Computed values

HISS predicts that Cu substituting for Ag (site 2 of 2) in MgAg2SnTe4 (I-4) (1 in 8) has a calculated widest gap near the Fermi level of 1.464 eV and a calculated gap between filled and empty levels of 1.464 eV.
DD-r2SCANH predicts that CaB2GeO6 (#148) has a calculated widest gap near the Fermi level of 8.691 eV and a calculated gap between filled and empty levels of 8.691 eV.
vdW-DF2 predicts that a neutral In-site vacancy (3-fold site) in La3Rh2In3 (#2) (periodic cell with 32 atoms) has a density of states within about 0.4 eV of the Fermi level of 0.638 states/eV per atom.
r²SCAN predicts that cubic LaMn7O12 has a lattice constant a of 7.457 Å.
SCAN+rVV10 predicts that a neutral Sn-site vacancy in ordered Sn0.25Si0.25Ge0.5 (#115) (periodic cell with 32 atoms) has a calculated gap between filled and empty levels of 0.000 eV.
GGA-PBEsol gives the (100) surface of NaAgIn2Te4 (#121) (9.6 Å thin film) a calculated smallest direct gap of 0.589 eV.
r²SCAN predicts that ordered BeSn0.5Si0.5P2 (#82) has an electron effective mass of 0.33 m_e.
HSE predicts that ordered CuSe0.5Te0.5 (#122) (remark: doubtful: it includes the strain energy of another functional's geometry) has a formation energy of -0.06 eV/atom.
HISS gives Tl2ReCl2Br4 (#12) (remark: not the ground state) a magnetic moment of 0.33 μB/atom.
GGA-PBEsol gives CaZn3Ga (#42) a volume of 18.4 Å³/atom.
MACE-MPA-0 (machine-learned potential) predicts that Si on the Ga site (9-fold site) in LaPt6Ga4 (#187) (on 1 of 12 sublattice sites) has a substitution energy of -0.51 eV.
GGA-PBEsol gives a neutral Zr antisite on the Bi site in HfZrBi (#107) (periodic cell with 27 atoms) a density of states within about 0.4 eV of the Fermi level of 0.860 states/eV per atom.
TASK gives Mg2Cd2HgSeTe4 (C2) an electron effective mass of 0.22 m_e.
DFT-LDA predicts that Mg substituting for In (site 4 of 4) in In4Ga2N3As3 (P3m1) (1 in 16) (remark: doubtful: it includes the strain energy of another functional's geometry) has a substitution energy of -1.35 eV.
HSE gives the (100) surface of baryte (BaSO4) (13.3 Å thin film) (remark: doubtful) an electron affinity of 0.56 eV.
N12 gives Ag on the Cd site (site 2 of 2) in MgCd2Te3 (#9) (on 1 of 12 sublattice sites) (remark: doubtful: it includes the strain energy of another functional's geometry) a substitution energy of 1.39 eV.
GGA-PBEsol gives the (100) surface of Pt6Ni5Al (#12) (19.4 Å thin film) a magnetic moment of 0.36 μB/atom.
r²SCAN predicts that Cu on the Sn site in SnHg3Se4 (#121) (on 1 of 4 sublattice sites) has a substitution energy of -0.61 eV.
optB86b-vdW gives Te on the Se site in a sheet of Th2S2SeH2 (on 1 of 4 sublattice sites) an electron affinity of 4.51 eV.
HSE predicts that the (010) surface of Pt2B (#58) (8.4 Å thin film) has a work function of 5.03 eV.
r²SCAN gives the (11-20) surface of HfTiNbN3 (#156) (6.2 Å thin film) a density of states within about 0.2 eV of the Fermi level of 0.453 states/eV per atom.
r²SCAN gives the (11-20) surface of Hf4SnC2Se (#187) (6.7 Å thin film) a surface energy of 2.16 J/m2.
PBEsol+D3(BJ) predicts that ordered Ga0.4Al0.6Sb (#8) (remark: doubtful: it includes the strain energy of another functional's geometry) has a formation energy of -0.05 eV/atom.
HSE predicts that Hg2As3Br (C2/c) (remark: doubtful: it includes the strain energy of another functional's geometry) has a formation energy of -0.23 eV/atom.
r²SCAN predicts that a neutral Zr-site vacancy (site 1 of 3) in Zr8CO3 (#12) (periodic cell with 36 atoms) has a density of states within about 0.4 eV of the Fermi level of 0.586 states/eV per atom.
TM gives Ru substituting for Ir in BaIr2In9 (P6/mmm) (1 in 4) a density of states within about 0.4 eV of the Fermi level of 0.243 states/eV per atom.
HSE06+D3(BJ) gives ordered VSe1.75S0.25 (#156) a calculated band gap of 0.00 eV.
HSE gives the (100) surface of In2AlNAs2 (#119) (4.0 Å thin film) an ionization potential of 5.13 eV.
r²SCAN gives the (100) surface of TiPd5Cu2 (I4/mmm) (3.9 Å film) (remark: doubtful) a density of states within about 0.2 eV of the Fermi level of 0.280 states/eV per atom.
r²SCAN gives Ca2MnBiO6 (#12) a lattice constant a of 9.550 Å, a lattice constant b of 5.594 Å, a lattice constant c of 5.629 Å, a density of 5.869 g/cm³, a mean distance to the nearest neighbour of 2.032 Å and a β of the conventional cell of 124.1 °.
r²SCAN gives the (010) surface of ordered Cd0.2Hg0.2Zn0.6Te (#8) (8.8 Å thin film) a surface energy of 0.26 J/m2.
GGA-PBEsol gives Pb on the Bi site in Bi2O2Te (#139) (on 1 of 10 sublattice sites) (remark: doubtful: the cell isn't fully relaxed) a substitution energy of 0.14 eV.